First-principles data

Crystal & Symmetry & System & Theory & Remark & Result \\
\hline
TaC (tantalum carbide) & Fm-3m & vacancy-assisted Ni migration, substituting for Ta, as a complex with a vacant Ta site & PBEsol on r2SCAN geometries & the same calculation in r2SCAN missed its lab check; a lower path may be missing & E_a for diffusion at constant c_v 4.10 eV \\
2H-MoSe2 (P63/mmc) with P on 6.25% of the Se sites (2.0×10²¹ cm⁻³) & - & bulk layered crystal, periodic array of neutral dopants, at the undoped r2SCAN+rVV10 lattice, no spin-orbit coupling & HSE06 on r2SCAN+rVV10 geometries & not checked against measurements & calculated host E_g without dopants 1.388 eV \\